DFT results

| Crystal | Case | Method | Remark | 0 K thermochemical threshold energy [eV] |
|---|---|---|---|---|
| gas-phase dissociative electron attachment e⁻ + In(allyl)2 → In(allyl)⁻ + allyl | - | ωB97M-V//ωB97X-D3(BJ) | not checked against measurements | 0.15 |
| reaction Co(CO)3(NO)(g) + e⁻ → Co(CO)3⁺(g) + NO⁻(g) + e⁻ | - | PBE0-D3(BJ)//ωB97X-D3(BJ) | not checked against measurements | 8.84 |
| gas-phase dissociative electron attachment e⁻ + MgCl(OiPr) → MgCl⁻ + OiPr | - | B2GP-PLYP-D3(BJ)//ωB97X-D3(BJ) | not checked against measurements | 2.64 |
| gas-phase dissociative electron attachment e⁻ + PMe2(NHMe) → PMe(NHMe)⁻ + CH3 | - | ωB97M-V//ωB97X-D3(BJ) | not checked against measurements | 2.57 |
| gas-phase ion-pair formation e⁻ + SeHEt → SeH⁻ + C2H5⁺ + e⁻ | - | ωB97M-V//ωB97X-D3(BJ) | not checked against measurements | 8.50 |
| gas-phase ion-pair formation e⁻ + GaCl2(OSiMe3) → GaCl2⁻ + OSiMe3⁺ (rearranged) + e⁻ | - | PBE0-D3(BJ)//ωB97X-D3(BJ) | not checked against measurements | 7.31 |
| gas-phase ion-pair formation e⁻ + ZrCl3(OPh) → ZrCl3⁺ + OPh⁻ + e⁻ | - | ωB97M-V//ωB97X-D3(BJ) | not checked against measurements | 9.87 |
| the gas-phase dissociative electron attachment e⁻ + CF3CH=CHF → CF3CHCF + H⁻ | parent molecule: (E)-1,3,3,3-tetrafluoropropene | ωB97M-V//ωB97X-D3(BJ) | not checked against measurements | 4.11 |
| gas-phase ion-pair formation e⁻ + ZnMe(OCH2CF3) → ZnMe⁺ + OCH2CF3⁻ + e⁻ | - | ωB97M-V//ωB97X-D3(BJ) | not checked against measurements | 8.78 |
| gas-phase dissociative electron attachment e⁻ + GeMe3(OiPr) → GeMe2(OiPr) + CH3⁻ | - | ωB97M-V//ωB97X-D3(BJ) | not checked against measurements | 3.36 |
| electron-impact dissociative attachment of PbOF gas forming PbF and O⁻ | - | ωB97M-V//ωB97X-D3(BJ) | not checked against measurements | 1.22 |
| dissociative electron capture by gaseous GeH(NH2)3 to give Ge(NH2)3⁻ and atomic hydrogen | - | r2SCAN-D4//ωB97X-D3(BJ) | not checked against measurements | 1.87 |
| the gas-phase ion-pair formation e⁻ + Te(vinyl)Cl → TeCl⁻ + C2H3⁺ + e⁻ | - | r2SCAN-D4//ωB97X-D3(BJ) | not checked against measurements | 8.97 |
| gas-phase ion-pair formation e⁻ + Ti(NMe2)2(OH) → Ti(NMe2)(OH)⁺ + NMe2⁻ + e⁻ | - | r2SCAN-D4//ωB97X-D3(BJ) | not checked against measurements | 9.20 |
| gas-phase DEA pathway of In(SH)2 with In(SH)⁻ as the ionic fragment and SH as the neutral fragment | - | B2GP-PLYP-D3(BJ)//ωB97X-D3(BJ) | not checked against measurements | 0.92 |
| the gas-phase dissociative electron attachment e⁻ + EtSH → CH3CHSH⁻ + H | parent molecule: ethanethiol | r2SCAN-D4//ωB97X-D3(BJ) | not checked against measurements | 3.34 |